DFT results

W4Al11 (space group P-1) | DFT (r2SCAN) | K0: 141 GPa
Y₂RhZn intermetallic (space group P2₁/m) | DFT (r2SCAN) | absorptive part of the interband relative permittivity at 0.5 eV: 81 | absorptive part of the interband relative permittivity at 0.75 eV: 54 | absorptive part of the interband relative permittivity at 1 eV: 37 | absorptive part of the interband relative permittivity at 1.25 eV: 30 | absorptive part of the interband relative permittivity at 1.5 eV: 18 | absorptive part of the interband relative permittivity at 2 eV: 14
SrBiO(BO3) (space group C2/m) | DFT (r2SCAN) | electron effective mass: 0.80 m0
ScAg₈Zn₄ intermetallic (space group I4/mmm) | DFT (r2SCAN) | EFG Vzz (Sc): 0.20 ×10²¹ V/m² | Sc quadrupolar asymmetry parameter ηQ: 0.00 | Sc quadrupolar coupling magnitude: 1.08 MHz | highest pure quadrupole resonance frequency of scandium: 0.231 MHz | EFG Vzz (Zn): -2.26 ×10²¹ V/m² | Zn quadrupolar asymmetry parameter ηQ: 0.14
BrClIIn₃ (space group P2₁/m) | r2SCAN+rVV10 | centroid of the occupied Br 4p PDOS (E_VBM = 0): -3.15 eV | 3p-projected electron count per Cl site in the occupied bands: 5.4 | centroid of the occupied Cl 3p PDOS (E_VBM = 0): -3.81 eV
Y2CoGa (space group Amm2) | r2SCAN with spin–orbit coupling | orbital moment of Co for c-axis magnetisation: 0.083 Bohr magnetons | m_orb(Co) for M ∥ b: 0.080 Bohr magnetons
Ti₂TaPb intermetallic (space group P4/mmm) | DFT (r2SCAN) | ωp: 3.84 eV | RMS Fermi velocity: 4.18 ×10⁵ m/s | ρ0λ product: 14.5 ×10⁻¹⁶ Ω m² | minimum plasma frequency: 3.74 eV | ħω_p (max): 3.89 eV | resistivity–mean free path product along the best axis: 13.1 ×10⁻¹⁶ Ω m²
As₃CuLa₂O (space group Pnma) | DFT (r2SCAN) | 5d-projected electron count per La site in the occupied bands: 1.7 | normalized first moment of the occupied La 5d projected density of states about EF: -3.33 eV | 4f-projected electron count per La site in the occupied bands: 0.2 | normalized first moment of the occupied La 4f projected density of states about EF: -2.70 eV | 3d-projected electron count per Cu site in the occupied bands: 9.7 | normalized first moment of the occupied Cu 3d projected density of states about EF: -2.89 eV